{"formula": "Al₆Ga₂Ru", "sg": "P6̄2m", "xc": "HSE", "softest optical mode frequency at q = 0 (negative if unstable) [cm⁻¹]": 93.34}
{"formula": "RuP₄", "sg": "C222₁", "xc": "GGA-PBEsol", "ε_s": 24}